| crystal | symmetry | case | experiment | method | remark | result |
|---|---|---|---|---|---|---|
| CrNiN2 | I-42d | (110) surface, 9.1 Å film | - | r²SCAN | doubtful | work function φ 5.24 eV |
| orthorhombic copper metagermanate | - | - | - | LDA | not the ground state | largest atomic spin magnetic moment 0.000 μB |
| ScGeTaO6 | P42nm | (100) surface, 4.6 Å film | - | GGA-PBEsol | - | electron affinity (EA) 4.21 eV |
| HfCoNiIn | F-43m, cubic | (110) facet, 4.4 Å film | - | HSE | doubtful: it includes the strain energy of another functional's geometry | E_surf 1.95 J/m² |
| IrCoGe2 | Fm-3m, cubic | substitutional silicon on the germanium site, 1 in 16 | - | r²SCAN | - | density of states N(E) averaged over approximately E_F ± 0.4 eV 0.310 states/eV per atom; electron spin polarization in an energy window around E_F 20.79 %; net μ_spin per cell 13.83 μB; largest atomic spin magnetic moment 1.536 μB |
| Mg4Ag3In | P4/mmm, tetragonal | substitutional cadmium on the indium site, 1 in 4 | - | r²SCAN | - | lattice parameter a 4.721 angstrom; c-axis length 6.800 angstrom; mean distance between the dopant and its 14 nearest neighbours 3.115 angstrom; relative change in mean atomic volume -0.547 % |
| Hf3Ti2C2N3 | Imm2, orthorhombic | (010) facet, 8.9 Å film | - | HSE12 | doubtful: it includes the strain energy of another functional's geometry | E_surf 1.58 J/m² |
| Ti2RuNiGe2 | Pmn2_1, orthorhombic | (100) facet, 5.7 Å film | - | r²SCAN | - | mean nearest-neighbour distance 2.438 angstrom; slab thickness between the outermost nuclei 4.719 angstrom; shortest interatomic distance 2.401 angstrom |
| BaN3Cl | P21/m | - | - | GGA-PBEsol | - | E_f -1.01 eV per atom |
| UFe5Si3 | P4/mmm, tetragonal | substitutional germanium on the silicon site (8-fold site), 1 in 12 | - | GGA-PBEsol | doubtful | lattice parameter a 3.879 angstrom; c-axis length 7.470 angstrom; mean distance between the dopant and its 8 nearest neighbours 2.427 angstrom; relative change in mean atomic volume 0.577 % |
| K4InBr5 | I4/m | - | - | HSE | - | E_f -1.69 eV per atom |
| chalcopyrite copper aluminum sulfide | I-42d, tetragonal | substitutional platinum on the aluminum site, 1 in 8 | - | vdW-DF-cx | doubtful: the moment doesn't fit the electron count, so bands are partly filled on this k-mesh | net μ_spin per cell 1.548 μB; largest atomic spin magnetic moment 0.495 μB |
| NbVMo6 | Amm2 | Zr substituting for Nb, 1 in 4 | - | r²SCAN | - | lattice parameter a 4.453 angstrom; unit-cell edge length b 6.310 angstrom; c-axis length 8.923 angstrom; mean distance between the dopant and its 8 nearest neighbours 2.765 angstrom; relative change in mean atomic volume 0.577 % |
| LiYCu2P2 | P-3m1 | (10-10) surface, 10.2 Å film | - | r2SCAN+rVV10 | - | density of states N(E) averaged over approximately E_F ± 0.2 eV 0.108 states/eV per atom |
| Cr5Fe3 | Cmmm | - | - | GGA-PBEsol | - | E_f 0.01 eV per atom |
| epsilon-HFeO2 | Pmn2_1, orthorhombic | (100) facet, 8.3 Å film | - | GGA-PBEsol | doubtful | electron affinity (EA) 5.55 eV |
| Sc3Hf2ZrN6 | C2/m | neutral N vacancy (site 2 of 2), 36-atom cell | - | GGA-PBEsol | - | density of states N(E) averaged over approximately E_F ± 0.4 eV 0.229 states/eV per atom |
| U2Co2In | P4/mbm, tetragonal | (100) facet, 14.6 Å film | - | GGA-PBEsol | - | mean nearest-neighbour distance 2.559 angstrom; slab thickness between the outermost nuclei 13.04 angstrom; shortest interatomic distance 2.424 angstrom |
| WCo2Ni | I-4m2 | - | - | GGA-PBEsol | - | softest optical mode frequency at q = 0 (negative if unstable) 176.2 1/cm |
| Cu4Zn3Al2 | P-3m1, trigonal | (10-10) facet, 3.6 Å film | - | r²SCAN | - | E_surf 1.46 J/m² |
| Pd3NiGa4 | R3, rhombohedral | - | - | PET-OMat-S (machine-learned potential) | - | VRH shear modulus G 52.69 GPa; Young's modulus E in the Hill approximation 139.5 GPa; second-order elastic constant C11 206.0 GPa; second-order elastic constant C12 101.1 GPa; second-order elastic constant C13 92.68 GPa; second-order elastic constant C33 202.0 GPa |
| Ca3RhGa3Ge2 | P-62m, hexagonal | - | - | GGA-PBEsol | - | average volume per atom 19.5 Å^3/atom |
| Ta3W5C3N5 | Pm, monoclinic | neutral missing nitrogen atom (site 1 of 5), 32-atom cell | - | r²SCAN | - | mean radial shift ⟨Δr⟩ of the defect's first neighbours (negative if inward) -0.112 angstrom; max. displacement of host atoms 0.192 angstrom |
| ThNAt | P4/nmm | sheet, 2 layers | - | optB86b-vdW | - | ionisation energy 5.71 eV |
| AgCuHgSiS4 | I-4 | (100) surface, 8.3 Å film | - | LDA | doubtful: it includes the strain energy of another functional's geometry | E_surf 0.76 J/m² |
| Ca2SnSe4 | Pbam, orthorhombic | (010) facet, 17.5 Å film | - | r2SCAN+SOC | - | ionisation energy 5.36 eV |
| K2TeI3Br | Fmm2, orthorhombic | - | - | PET-MAD-S 1.6 (machine-learned potential) | - | VRH shear modulus G 5.01 GPa; Young's modulus E in the Hill approximation 12.88 GPa; highest Γ-point phonon frequency of the simulation cell 149.0 1/cm; mixing energy relative to K2TeI4 and K2TeBr4 in the I4/mmm structure 4.876 meV atom⁻¹; isotropic Poisson ratio (VRH) 0.285; longitudinal wave velocity of the polycrystalline aggregate 2.113 km s⁻¹ |
| Li2Sb | P-62c, hexagonal | substitutional arsenic on the antimony site (11-fold site), 1 in 12 | - | r²SCAN | - | substitutional energy -0.20 eV |
| TaC | P63/mmc | Mo substituting for Ta, 1 in 18 | - | GGA-PBEsol | - | substitutional energy 0.74 eV |
| rutile-type ruthenium oxide | - | (110) facet, 15.8 Å film | RuO2 (P42/mnm): work function = 5 eV (approximate, electrode) | WC | - | work function φ 5.35 eV |
| Sc8Ag3AuHg2Al2 | Cm | - | - | GGA-PBEsol | - | average volume per atom 19.7 Å^3/atom |
| CuSnSb | P3m1, trigonal | - | - | SevenNet-l3i5 (machine-learned potential) | without LO-TO splitting | highest-frequency Γ mode without LO–TO splitting 153 1/cm |